DFT results

PBEsol predicts that SrHfSb2Te2 [P4mm] (-2.25% isotropic strain within the (100) plane) has an avg. in-plane stress (+ = tension) of -1.823 GPa.